Within HSE06 ΔSCF, an O atom (bonded to 2 Al at 1.85 to 1.93 Å and 2 Ga at 2.09 to 2.23 Å; 2.7 Å from the defect's centre; 1.2 Å into the amorphous Al2O3 from the interface) at interstitial H (charge +1; 0.1 Å into the amorphous Al2O3 from the interface) in a stack of amorphous Al₂O₃ on (-201) β-Ga₂O₃ (remark: atoms' shifts narrowly missed their lab check; one small model of the interface; the glass has partly ordered) is found to have a defect-induced shift in the O 1s binding energy of the same atom of 0.69 eV.

A magnesium-for-gallium substitution (MgGa) in cubic Ga₃AlP₄ [P-43m, #215] (an ordered alloy, in the growth that favours it most, with chemical potentials relative to the elements of -1.25 eV for Mg and -0.86 eV for Ga) was studied in r2SCAN with HSE06 band edges (remark: not checked against measurements), where its E_f(q = -1, EF = E_VBM) equals 1.65 eV and its E_form (EF at midgap) equals 0.51 eV.

Within r2SCAN meta-GGA, yttrium diffusion by exchange with a vacancy in tetragonal TiAl₃ [I4/mmm, #139] (on Al's site, paired with a vacancy of Al) is found to have a Bader charge on Y in the most stable configuration of 1.14 e, an Y magnetic moment in the lowest-energy configuration of 0.19 Bohr magnetons, a relaxation volume in the lowest-energy state of 8.0 Å³, a shortest Y-Ti distance in the lowest-energy state of 2.70 Å and a shortest Y-Al distance in the lowest-energy state of 2.86 Å.

Within HSE06 hybrid DFT, Si on Al's site next to a vacancy of Al in zinc-blende AlAs [F-43m] (in its lowest form at each charge) (remark: it may have changed its form; not checked against measurements) is found to have a thermodynamic transition level -1/-2 above the valence band edge for -2% biaxial strain on (001), in the most stable defect orientation of 1.081 eV.

A cobalt-for-magnesium substitution (CoMg) in MgO (charge -1, spin 1, about Oh symmetry) was studied in DD-PBE0 on HSE06 geometries, where its total spin population on the Co atoms equals 1.92 electrons, its total spin population on the Mg atoms equals -0.01 electrons and its total spin population on the O atoms equals 0.09 electrons.

Within r2SCAN molecular dynamics, the recoil ejection of GaCl from the surface of GaN(0001), with three Cl for every four top Ga atoms (kick along the outward normal to the group GaCl as a whole with ligands that it shared with its neighbours, which has 3 Ga-N, 1 Ga-Cl and 1 Cl-Ga bonds to the surface and whose Ga lies 2.12 Å below the highest atom, 1.05 nm² cell at 0 K, one trajectory after a recoil of 8.724 eV, the departing fragment being the kicked atoms with any ligands that hung on them, less any that have broken away) (remark: may be off, as the trajectory didn't conserve energy well) is found to have a greatest force pulling the departing fragment back of 5.37 eV/Å and a rise of the departing fragment at the maximum attractive force of 0.90 Å.

Within DFT-LDA, perovskite SrZrO3 with 2 Ta for Zr and 1 Sr vacancy in 8 formula units (lowest arrangement found, stress-free, space group P1, pseudocubic axes a ≤ b ≤ c, single domain at 0 K and fixed strain) (remark: the same calculation in r2SCAN+rVV10 missed its lab check; the cell is polar, so this may be a frozen ferroelectric's response) is found to have an average static permittivity ⟨εs⟩ of 38.8, an a-axis static dielectric constant of 40.2, a static dielectric tensor component εbb of 39.6 and a static permittivity parallel to the c axis of 36.5.

A tantalum–zinc defect pair (TaSn–ZnSn) in rutile SnO₂ (charge +1, spin 1, about C1 symmetry, nucleus: Sn with 6 O at 2.03 to 2.07 Å, 4.7 Å from the atom with the most spin) was studied in PBEsol on HSE06 geometries (remark: not a gapped ground state in this method), where its net spin within the atom's Voronoi cell equals -0.001 electrons.

Within RPBE ΔSCF on r2SCAN+rVV10 geometries, a C atom (in C2H6Al; bonded to 3 H and Al; C-Al 2.02 Å) of the adsorbed product of the step AlHMe2 → AlMe2* + H* on clean (0001) surface of cobalt (coverage 1.19 per nm²) (remark: its lab check passed, but had no case like this; the product may have lower forms) is found to have a C 1s core-level binding energy (CLBE, Fermi-level reference, aligned to one measured peak) of 283.13 eV.

An Al atom (in C2H6Al; bonded to 2 C, and to 2 O of the surface) of reacted AlMe3 (split into C2H6Al (on O) and C2H6 (with CH3 from the slab, with no bond to the surface)) on α-cristobalite SiO2(101) with 4.9 OCH3 per nm² (coverage 0.61 per nm²) was studied in r2SCAN on r2SCAN+rVV10 geometries (remark: other products may be lower), where its atoms-in-molecules (AIM) charge on Al in the ground state equals 2.37 e, its q_Bader(Al) with the core hole (hole charge included) equals 2.58 e and its adsorbate Bader electron gain in the core-hole state (overstates charge transfer) equals 0.29.

Within r2SCAN meta-GGA, the 14 non-hydroxyl O atoms (those within 4 Å of the defect) at interstitial H (charge +1; as a hydroxyl; nearest metals Ga at 2.5 Å, Ga at 2.5 Å, Ga at 2.7 Å, Ga at 2.9 Å and Ga at 3.1 Å) in amorphous Ga2O3 (remark: not checked against measurements; a learned potential made the glass; without the cell's charged background, about 0.2 eV higher per unit of positive charge) is found to have a mean O 1s binding energy shift in the initial-state approximation, relative to the same atoms without the defect of 0.21 eV.

An O atom (bonded to 2 Ga and 1 Zn; 3.62 Å from the defect) at an O vacancy holding two H (charge +2; as one H on metal and a hydroxyl; the missing O was bonded to 2 Ga and 1 Zn; nearest metals Zn at 1.7 Å, Ga at 1.8 Å, Ga at 3.1 Å, Ga at 3.3 Å and Ga at 3.3 Å) in amorphous Ga-Zn mixed oxide with a molar Ga-to-Zn ratio of 2:1 was studied in r2SCAN meta-GGA (remark: such values missed their lab check; a learned potential made the glass; includes a lasting rearrangement of the glass), where its ¹⁷O QCC (C_Q) equals 3.25 MHz and its electric field gradient asymmetry parameter equals 0.15.

Within HSE06 hybrid DFT, a tantalum–hydrogen defect pair (Ta_Zr–Hᵢ) in m-ZrO₂ (charge +1, spin 1/2, about C1 symmetry, nucleus: O with 1 Ta at 2.15 Å and 3 Zr at 2.18 to 2.28 Å, 2.15 Å from the atom with the most spin) (remark: this charge is never the stable one) is found to have a ¹⁷O A-tensor eigenvalue of smallest magnitude of 1.58 MHz, an intermediate-magnitude principal value of the ¹⁷O hyperfine tensor of 2.75 MHz, a ¹⁷O principal hyperfine coupling constant (largest in magnitude) of -7.40 MHz and an A_iso^core(¹⁷O) of 1.08 MHz.

Within r2SCAN meta-GGA, substitutionally Al-doped MgZnO₂ (Pmc21, 6.25% of Mg sites, 1.3×10²¹ cm⁻³) (ordered alloy, periodic array of neutral dopants, at the undoped r2SCAN lattice, no spin-orbit coupling) (remark: not checked against measurements) is found to have an EF relative to the CB edge (undoped host, rigid bands, equal number of added electrons) of 1.096 eV and an electronic density of states at EF from the undoped band structure, rigidly filled with the same number of conduction electrons of 2.3e+21 per eV per cm³.

Within r2SCAN+rVV10, the monoclinic P21/c polymorph of HfO₂ doped with lanthanum (6.25% of metal sites, each cation plane normal to the polar phase's b axis filled before the adjacent one is started) and compensated by oxygen vacancies (1.56% of oxygen sites) (stress-free, Hf30La2O63 cell) is found to have an average Bader charge of La of 2.14 e, an average Bader charge of Hf of 2.72 e and an average Bader charge of O of -1.36 e.

Within rev-vdW-DF2, one rhodium atom incorporated in delta-phase Ni₂Si at the nickel lattice site 3.8 Å below the (100) surface terminated by nickel (axes b < a < c) (remark: this method missed its lab check on pure metals; the clean slab may be magnetic) is found to have a Rh_Ni defect formation energy (μ_Rh from solid Rh, μ_Ni from ferromagnetic bulk Ni) of -0.17 eV.